{"compound": "polar orthorhombic ZrO2 (space group 29) with cation-site Mg at 3.12% and compensating O vacancies on 1.56% of the O sublattice", "system": "coherently strained (111) film, +1% biaxial, disorder represented by one Zr31MgO63 quasirandom cell, single ferroelectric domain, 1-axis long, 3-axis parallel to the fluorite-referenced polarization", "method": "r2SCAN meta-GGA", "remark": "not checked against measurements", "piezoelectric constant e33 [C/m²]": -1.26, "piezoelectric constant e31 [C/m²]": -2.21, "piezoelectric constant e32 [C/m²]": -1.90, "piezoelectric constant e15 [C/m²]": -0.35, "piezoelectric constant e24 [C/m²]": 0.70}
{"compound": "amorphous HfO2 with 6.7 OH per nm²", "system": "reaction O-H* + BCl3 → O-BCl2* + HCl, 1.19 nm² cell, gas at 10 Pa", "method": "transition-state theory on ωB97M-V//r²SCAN+rVV10", "remark": "r2SCAN+rVV10 missed its lab check on sticking probabilities; includes a surface proton's move; one patch of a glass that a learned potential made; the products lie above the transition state; the saddle covers only an earlier part of the step; with estimated vibrations", "Arrhenius activation energy of the reaction from the adsorbed state (250 °C) [eV]": 0.34, "log10 of the rate constant of the reaction from the adsorbed state in s⁻¹ (250 °C)": 9.9}
{"compound": "Pt5TlSi", "space_group": "P4/mmm", "system": "r2SCAN structure", "method": "r²SCAN + Boltzmann transport with a constant mean free path", "remark": "not checked against measurements", "transverse orbital magnetoresistance Δρ/ρ (averaged over three axes, with field times mean free path at 100 T nm) [%]": 1.6, "transverse orbital magnetoresistance Δρ/ρ (averaged over three axes, with field times mean free path at 1000 T nm) [%]": 42, "longitudinal orbital magnetoresistance Δρ/ρ (averaged over three axes, with field times mean free path at 100 T nm) [%]": 0.46, "longitudinal orbital magnetoresistance Δρ/ρ (averaged over three axes, with field times mean free path at 1000 T nm) [%]": 12}
{"compound": "free pair of neutral manganese and strontium atoms", "system": "pair energy minus the sum of the isolated-atom energies, lowest state found", "method": "scalar-relativistic MP2", "remark": "not checked against measurements", "interaction energy (1.6 Å apart) [eV]": 7.341, "interaction energy (2.8 Å apart) [eV]": 1.262, "interaction energy (3 Å apart) [eV]": 0.553}
{"compound": "gas-phase dissociative ionization e⁻ + TeMe(SH) → Te(SH) + CH3⁺ + 2 e⁻", "method": "CCSD(T)//ωB97X-D3(BJ)", "remark": "not checked against measurements", "thermochemical threshold energy at 0 K [eV]": 11.98}
{"compound": "O vacancy near the monoclinic-HfO2(001)/amorphous-SiO2 interface", "system": "2.2 Å into the amorphous SiO2 from interface 1, total charge 0, reaction: among the atoms of Si-Si + a free H atom, a step that breaks Si-Si and Si-O and forms Si-H", "method": "r²SCAN+rVV10 + transition-state theory with a kT/h prefactor", "remark": "one path at one site in one model; a more direct path may be much lower; not checked against measurements", "log10 of the zero-point-corrected reverse rate per second (at 125 °C)": -1.4, "log10 of the zero-point-corrected reverse rate per second (at 400 °C)": 4.7}
{"compound": "the gas-phase dissociation IrOF2⁺ → IrOF + F⁺", "method": "ωB97M-V//ωB97X-D3(BJ)", "remark": "not checked against measurements; unsure, as CCSD(T) disagrees", "dissociation energy at 0 K [eV]": 10.17}
{"compound": "gaseous GeMe3(iBu)", "method": "PBE0-D3(BJ)", "dipole moment [D]": 0.12, "HOMO energy [eV]": -7.56, "calculated HOMO-LUMO gap [eV]": 7.29, "zero-point energy [kJ/mol]": 608.4, "standard entropy at 298 K [J/(mol K)]": 476, "harmonic wavenumber of the strongest infrared band [cm-1]": 837}
{"compound": "GaN (P63mc) with Ge on 2.78% of the Ga sites (1.2×10²¹ cm⁻³)", "system": "periodic array of neutral dopants, at the undoped r2SCAN lattice, no spin-orbit coupling", "method": "TASK on r²SCAN geometries", "remark": "the same calculation in HSE06 missed its lab check", "optical effective mass along c (undoped host with as many electrons in rigid bands) [m_e]": 0.409, "optical effective mass perpendicular to c (undoped host with as many electrons in rigid bands) [m_e]": 0.465}
{"compound": "surface step CH2C(O)CHC(CH)O* + O* → CH2C(O)CHC(C)O* + OH* on the (0001) face of cobalt", "method": "optB88-vdW//rev-vdW-DF2", "remark": "not checked against measurements", "reaction energy (each species adsorbed separately) [eV]": 0.41}
{"compound": "gas-phase ion-pair formation e⁻ + GaMe2(Me-amd) → GaMe(Me-amd)⁺ + CH3⁻ + e⁻", "system": "Me-amd: N,N'-dimethylacetamidinato", "method": "B2GP-PLYP-D3(BJ)//ωB97X-D3(BJ)", "remark": "not checked against measurements", "thermochemical threshold energy at 0 K [eV]": 8.40}
{"compound": "H transfer from adsorbed cyclo[CH2CH2CH2CHCH] to the Si-terminated tetragonal MoSi2(112) surface to form adsorbed cyclo[CH2CH2CHCHCH]", "method": "harmonic transition-state theory on RPBE//rev-vdW-DF2", "remark": "the surface itself rearranges", "log10 of the backward rate constant in s⁻¹ (300 °C, per site at unit coverages)": 7.3}
{"compound": "diamond-cubic Ge", "space_group": "Fd-3m", "system": "Se on Ge's site, charge +1, 1 unpaired electron, no free-carrier scattering, 1e20 defects/cm³, 300 K, relaxation-time approximation", "method": "HSE06 (partly with r²SCAN force constants) + T-matrix and Boltzmann transport", "remark": "the same calculation in r2SCAN missed its lab check on dopants that give free carriers; leaves out scattering by the defect's spin or reorientation; from a small supercell, whose images affect the defect strongly", "phonon frequency (below which 50% of the heat is carried) [THz]": 1.1, "phonon mean free path (below which 50% of the heat is carried) [nm]": 700}
{"compound": "gas-phase dissociation Co(CO)2(NO)(CNMe) → Co(CO)2(CNMe) + NO", "system": "CNMe: methyl isocyanide", "method": "ωB97M-V//ωB97X-D3(BJ)", "remark": "not checked against measurements; spin-contaminated", "bond dissociation energy at 0 K [eV]": 1.64}
{"compound": "CoAl", "space_group": "Pm-3m", "system": "free-standing 1.26 nm diameter [111] nanowire, 54 atoms per repeat, as Al27Co27", "method": "DFT (PBEsol)", "remark": "functionals differ widely on its moments", "density of states at the Fermi level [states/(eV atom)]": 0.537}
{"compound": "one F atom replacing one O atom in amorphous In-Ga-Zn oxide (In:Ga:Zn atomic ratio 3:1:2)", "system": "at E_F = E_CBM, against ½F2 and ½O2", "method": "DD-PBE0", "remark": "a learned potential made the glass; not checked against measurements; some sites trap no further electrons; some of its traps are shallow in r2SCAN, and may ionise in a larger cell", "standard deviation over sites of the formation energy (charge -1) [eV]": 0.65}
{"compound": "amorphous Ta2O5 with 4.7 OH per nm²", "system": "reaction AcOH* → AcOH at a full inhibitor layer of acetic acid (bound by AcOH + OH* → C2H3O2* + H2O; 3.9 per nm²), 1.27 nm² cell", "method": "r²SCAN+rVV10", "remark": "this method missed its lab check on layers' densities and losses; one patch of a glass that a learned potential made; the slab has a lower form", "reaction energy (to the adsorbed products) [eV]": 0.32, "reaction energy (to the separated products) [eV]": 0.89, "desorption energy of the gaseous product [eV]": 0.57}
{"compound": "clean Au(100) surface after uptake of 17.8 Br atoms/nm²", "system": "1.34 nm² surface cell", "method": "r²SCAN+rVV10", "remark": "a rebuilt layer, which a real surface needn't reach", "mean Bader charge before the modification (surface Au bonded to 1 Br of the added atoms) [e]": -0.05, "mean Bader charge after the modification (surface Au bonded to 1 Br of the added atoms) [e]": 0.11, "mean length of the intact back bonds to Au before the modification (surface Au bonded to 1 Br of the added atoms) [Å]": 2.888, "mean length of the intact back bonds to Au after the modification (surface Au bonded to 1 Br of the added atoms) [Å]": 2.851}
{"compound": "rock salt magnesium oxide", "system": "interstitial Cr atom", "method": "DD-RSH-CAM", "remark": "a lower state may be missing; less sure for a partly filled d or f shell; the host's gap may be too wide; this method missed its lab check", "transition level above valence band (+2/+1) [eV]": 5.63, "transition level below conduction band (+2/+1) [eV]": 2.89, "transition level above valence band (+1/0) [eV]": 7.38, "transition level below conduction band (+1/0) [eV]": 1.15}
{"compound": "gas-phase dissociative ionization e⁻ + Ir(OMe) → Ir⁺ + OCH3 + 2 e⁻", "method": "r²SCAN-D4//ωB97X-D3(BJ)", "remark": "not checked against measurements; a ground state's spin is unsure", "thermochemical threshold energy at 0 K [eV]": 11.81}
{"compound": "gaseous Ni(EtCp)2", "system": "name: bis(ethylcyclopentadienyl)nickel", "method": "ωB97M-V//ωB97X-D3(BJ)", "ground-state spin multiplicity": 3}
{"compound": "InGaZnO4 in a low-density amorphous state at 5.53 g/cm³", "system": "Ga atom (bonded to 4 O at 1.84 to 1.89 Å), defect-free, melt-quenched sample 4", "method": "LAK on r²SCAN geometries", "remark": "such values missed their lab check; a learned potential made the glass", "quadrupole coupling C_Q of ⁷¹Ga [MHz]": 14.6}
{"compound": "SiMe3(OH) adsorbed on fluorinated α-Al2O3(0001), with 15.3 bridging F per nm²", "system": "undissociated, 0.73 molecules/nm²", "method": "RPBE-D3//r²SCAN+rVV10", "remark": "not checked against measurements", "adsorption energy (negative if bound) [eV]": -0.35}
{"compound": "Si/Ti co-substituted Pca2₁ HfO2 (Si on 3.12% of cation sites, Ti on 3.12% of cation sites)", "system": "zero external stress, random alloy modelled by one Hf30SiTiO64 SQS", "method": "DFT (PBEsol)", "remark": "not checked against measurements", "lattice constant a [Å]": 5.243, "lattice constant b [Å]": 4.995, "lattice constant c [Å]": 5.022}